First-principles data

AgZn3InS5 [P21] by r2SCAN meta-GGA → density 4.48 g/cm³, energy above the lowest-energy combination of other phases 17 meV per atom, cohesion energy 3.25 eV/atom
SrZn3Ga [I4mm] by DFT (PBEsol) → density 6.01 g/cm³, energy above the lowest-energy combination of other phases 12 meV per atom, N(E_F) 0.45 per eV per atom
YAlC [Cmcm] by r²SCAN+D4 → density 3.99 g/cm³, energy above the lowest-energy combination of other phases 195 meV per atom, N(E_F) 0.19 per eV per atom
Ta3V3C [Fd-3m] by r2SCAN meta-GGA → density 11.80 g/cm³, energy above the lowest-energy combination of other phases 21 meV per atom, cohesion energy 6.81 eV/atom, N(E_F) 0.84 per eV per atom
full-Heusler Ru2CrGe by r2SCAN meta-GGA → density 10.23 g/cm³, energy above the lowest-energy combination of other phases -165 meV per atom, cohesion energy 5.29 eV/atom
NiAs-type PtBi [P63/mmc] by DFT (PBEsol) → density 14.84 g/cm³, energy above the lowest-energy combination of other phases -60 meV per atom, N(E_F) 0.46 per eV per atom
Zr3AlO [Cmcm] by r2SCAN meta-GGA → density 6.10 g/cm³, energy above the lowest-energy combination of other phases 3 meV per atom, cohesion energy 6.11 eV/atom, N(E_F) 0.48 per eV per atom
Sc6FeAs2 [P-62m] by r2SCAN meta-GGA → density 4.39 g/cm³, energy above the lowest-energy combination of other phases 23 meV per atom, cohesion energy 4.58 eV/atom, N(E_F) 0.77 per eV per atom
Sr4Os6O19 [I23] by r2SCAN meta-GGA → density 7.65 g/cm³, energy above the lowest-energy combination of other phases -13 meV per atom, cohesion energy 5.60 eV/atom
ZnMoN2 [P63mc] by r2SCAN meta-GGA → density 7.49 g/cm³, energy above the lowest-energy combination of other phases 8 meV per atom, cohesion energy 4.60 eV/atom
La2Rh3Si5 [Ibam] by r2SCAN meta-GGA → density 6.90 g/cm³, energy above the lowest-energy combination of other phases -1 meV per atom, cohesion energy 5.75 eV/atom, N(E_F) 0.49 per eV per atom
Ba3Sc4O9 [R-3m] by r2SCAN meta-GGA → density 5.30 g/cm³, energy above the lowest-energy combination of other phases -14 meV per atom, cohesion energy 6.51 eV/atom
Ca4Al15 [R-3m] by r2SCAN meta-GGA → density 2.50 g/cm³, energy above the lowest-energy combination of other phases 107 meV per atom, cohesion energy 3.40 eV/atom, N(E_F) 0.45 per eV per atom
ZrGe2O6 [P42/mnm], non-spin-polarized by r2SCAN meta-GGA → density 5.83 g/cm³, cohesion energy 5.71 eV/atom
La2Pd2Pb [P4/mbm] by r2SCAN meta-GGA → density 9.16 g/cm³, energy above the lowest-energy combination of other phases -41 meV per atom, cohesion energy 4.68 eV/atom, N(E_F) 0.52 per eV per atom
HfNbC2 [R-3m] by r2SCAN meta-GGA → density 10.39 g/cm³, energy above the lowest-energy combination of other phases -5 meV per atom, N(E_F) 0.31 per eV per atom
Sc2ZrN [Immm] by r²SCAN+rVV10 → density 4.45 g/cm³, energy above the lowest-energy combination of other phases 112 meV per atom, cohesion energy 5.83 eV/atom, N(E_F) 0.77 per eV per atom
Ga8RuTa7F48 [P1] by r2SCAN meta-GGA → density 4.66 g/cm³, energy above the lowest-energy combination of other phases 164 meV per atom, cohesion energy 4.91 eV/atom
Hf3SnN [Cmcm] by r2SCAN meta-GGA → density 12.63 g/cm³, energy above the lowest-energy combination of other phases 15 meV per atom, cohesion energy 6.44 eV/atom, N(E_F) 0.47 per eV per atom
SnV4O12 [C2/c] by r2SCAN meta-GGA → density 4.16 g/cm³, energy above the lowest-energy combination of other phases 40 meV per atom, cohesion energy 5.63 eV/atom
TaReC [P4/nmm] by r2SCAN meta-GGA → density 16.98 g/cm³, energy above the lowest-energy combination of other phases 2 meV per atom, cohesion energy 8.13 eV/atom, N(E_F) 0.32 per eV per atom
scheelite-type lutetium orthovanadate [I41/a] by r2SCAN meta-GGA → density 7.09 g/cm³, energy above the lowest-energy combination of other phases 21 meV per atom, cohesion energy 6.62 eV/atom [lab value: LuVO4 (zircon type, I41/amd): density 6.23 g/cm³]
Y3Si3O10F [P21/c] by r2SCAN meta-GGA → density 4.18 g/cm³, energy above the lowest-energy combination of other phases -6 meV per atom, cohesion energy 6.83 eV/atom
Ag16Be7PdGe8S32 [C2] by r2SCAN meta-GGA → density 4.55 g/cm³, energy above the lowest-energy combination of other phases 21 meV per atom, cohesion energy 3.65 eV/atom